{"compound": "C6PbSi5", "space_group": "P3m1, #156", "system": "neutral carbon vacancy (V(C)) (site 5 of 6), 36-atom supercell", "method": "PBE", "remark": "doubtful", "net μ_spin per cell [μB]": 0.322, "largest local magnetic moment (spin contribution) [μB]": 0.027}
{"compound": "Al2GaN3", "space_group": "P3m1, #156", "system": "tin dopant on a gallium site (Sn(Ga)), 1-in-4 replacement", "method": "PBEsol", "remark": "doubtful", "net μ_spin per cell [μB]": 0.425, "largest local magnetic moment (spin contribution) [μB]": 0.040}
{"compound": "SSe3W2", "space_group": "P3m1, #156", "system": "neutral tungsten vacancy (V(W)) (next to 6 Se), 24-atom supercell", "method": "TPSS", "remark": "doubtful: the moment doesn't fit the electron count, so bands are partly filled on this k-mesh", "net μ_spin per cell [μB]": 0.750, "largest local magnetic moment (spin contribution) [μB]": 0.084}
{"compound": "HZO", "space_group": "I41/a, #88", "system": "copper dopant on a hafnium site (Cu(Hf)), 1-in-4 replacement", "method": "PBE+U", "net μ_spin per cell [μB]": 1, "largest local magnetic moment (spin contribution) [μB]": 0.354}
{"compound": "BTO", "space_group": "Pm-3m, #221", "system": "vanadium dopant on a titanium site, with 25% vanadium", "method": "SCAN", "net μ_spin per cell [μB]": 1, "largest local magnetic moment (spin contribution) [μB]": 0.789}
{"compound": "carbon", "system": "substitutional phosphorus dopant (P(C)) in a sheet, 1-in-32 replacement", "method": "PBEsol", "net μ_spin per cell [μB]": 1, "largest local magnetic moment (spin contribution) [μB]": 0.053}
{"compound": "WMoSSe3", "space_group": "P3m1", "system": "Sb substituting for Mo, 1 in 4", "method": "PBE+D3(BJ)", "remark": "doubtful", "net μ_spin per cell [μB]": 0.183, "largest local magnetic moment (spin contribution) [μB]": 0.042}
{"compound": "Ga3In2Sb5", "space_group": "P1, #1", "system": "neutral indium vacancy (V(In)) (site 1 of 2), 30-atom supercell", "method": "r2SCAN", "remark": "doubtful: the moment doesn't fit the electron count, so bands are partly filled on this k-mesh", "net μ_spin per cell [μB]": 0.775, "largest local magnetic moment (spin contribution) [μB]": 0.092}
{"compound": "Na3In2CoO6", "space_group": "C2/m", "system": "N substituting for O (6-fold site), 16.7% N", "method": "PBEsol", "net μ_spin per cell [μB]": 1, "largest local magnetic moment (spin contribution) [μB]": 0.571}
{"compound": "Al2N6Sc3Y", "space_group": "Cm, #8", "system": "carbon dopant on a nitrogen site (C(N)) (site 6 of 6), with 16.7% carbon", "method": "PBE", "net μ_spin per cell [μB]": 1, "largest local magnetic moment (spin contribution) [μB]": 0.399}
{"compound": "Ge3N8Sn3", "space_group": "R-3m, #166", "system": "neutral germanium vacancy (V(Ge)) (6-fold site), 28-atom supercell", "method": "revPBE", "net μ_spin per cell [μB]": 4, "largest local magnetic moment (spin contribution) [μB]": 0.539}
{"compound": "Ge2HfO8Zr", "space_group": "C2, #5", "system": "antimony dopant on a germanium site (Sb(Ge)) (site 2 of 2), 1-in-4 replacement", "method": "PBE", "net μ_spin per cell [μB]": 0.998, "largest local magnetic moment (spin contribution) [μB]": 0.232}
{"compound": "vanadium(III) fluoride", "space_group": "R-3c, #167", "system": "hafnium dopant on a vanadium site (Hf(V)), with 25% hafnium", "method": "PBE", "net μ_spin per cell [μB]": 7, "largest local magnetic moment (spin contribution) [μB]": 2.175}
{"compound": "As2Cs2Si", "space_group": "Ibam, #72", "system": "tin dopant on an arsenic site (Sn(As)), with 25% tin", "method": "PBEsol", "remark": "doubtful: the moment doesn't fit the electron count, so bands are partly filled on this k-mesh", "net μ_spin per cell [μB]": 0.776, "largest local magnetic moment (spin contribution) [μB]": 0.136}
{"compound": "vacancy-ordered double perovskite cesium chloroplatinate", "space_group": "Fm-3m, #225", "system": "neutral platinum vacancy (V(Pt)), 36-atom supercell", "method": "r2SCAN", "net μ_spin per cell [μB]": 4, "largest local magnetic moment (spin contribution) [μB]": 0.688}
{"compound": "AlGaP2", "space_group": "R3m, #160", "system": "sulfur dopant on a phosphorus site (S(P)) (next to 3 Al and 1 P), 1-in-14 replacement", "method": "PBE", "net μ_spin per cell [μB]": 0.996, "largest local magnetic moment (spin contribution) [μB]": 0.241}
{"compound": "silver perrhenate", "space_group": "I41/a, #88", "system": "neutral silver vacancy (V(Ag)), 48-atom supercell", "method": "SCAN", "net μ_spin per cell [μB]": 1, "largest local magnetic moment (spin contribution) [μB]": 0.119}
{"compound": "lead iron tantalate", "space_group": "Fm-3m, #225", "system": "neutral lead vacancy (V(Pb)), 40-atom supercell", "method": "r2SCAN", "remark": "not the ground state", "net μ_spin per cell [μB]": 18, "largest local magnetic moment (spin contribution) [μB]": 3.705}
{"compound": "AuLiS", "space_group": "Fddd, #70", "system": "neutral antisite sulfur on the gold sublattice (S(Au)), 24-atom supercell", "method": "PBE", "net μ_spin per cell [μB]": 0.996, "largest local magnetic moment (spin contribution) [μB]": 0.183}
{"compound": "alpha-silicon nitride", "space_group": "P31c, #159", "system": "carbon dopant on a nitrogen site (C(N)) (site 2 of 4), 1-in-16 replacement", "method": "SCAN", "remark": "doubtful: the moment doesn't fit the electron count, so bands are partly filled on this k-mesh", "net μ_spin per cell [μB]": 0.500, "largest local magnetic moment (spin contribution) [μB]": 0.211}
{"compound": "SrLaFe2O6", "space_group": "R32", "system": "neutral B interstitial, 40-atom cell", "method": "PBEsol", "remark": "doubtful", "net μ_spin per cell [μB]": 23.85}
{"compound": "Al3Ga2N5", "space_group": "R-3m, #166", "system": "magnesium dopant on a gallium site (Mg(Ga)), with 25% magnesium", "method": "PBE", "remark": "doubtful", "net μ_spin per cell [μB]": 0.128, "largest local magnetic moment (spin contribution) [μB]": 0.052}
{"compound": "GaIn3O6", "space_group": "R3, #146", "system": "nitrogen dopant on an oxygen site (N(O)) (site 2 of 2), 1-in-24 replacement", "method": "r2SCAN", "net μ_spin per cell [μB]": 1, "largest local magnetic moment (spin contribution) [μB]": 0.644}
{"compound": "AsMnNa", "space_group": "P4/nmm, #129", "system": "zinc dopant on a manganese site (Zn(Mn)), 1-in-8 replacement", "method": "PBE", "net μ_spin per cell [μB]": 5, "largest local magnetic moment (spin contribution) [μB]": 3.554}